Calculated properties

AlInGa6N8 (Cm)
functional: LDA
remark: doubtful: it includes the strain energy of another functional's geometry
energy of mixing from InGa3N4 and AlGa3N4 in the Cm structure: 2.930 meV/atom